Simulation summary

TiCl3(OH)2(H2O)²⁻ (aq), distorted octahedron, spin multiplicity 2 by B3LYP-D4/C-PCM with no outer waters → O-H bond length of the most positive H 0.970 Å, zero-point energy 135.4 kJ/mol, coordination number of Ti 6